DFT results

When CdInPSe (Pmn2_1) (temperature: 300) is calculated with r2SCAN+rVV10, the c-axis lattice thermal conductivity at room temperature from the Boltzmann transport equation with r2SCAN is 7.68 W m⁻¹ K⁻¹.